Computed values

Within r2SCAN meta-GGA, Rb2Mg3HgF12 (R-3m) is found to have a local magnetic moment on Hg of 0.54 μ_B.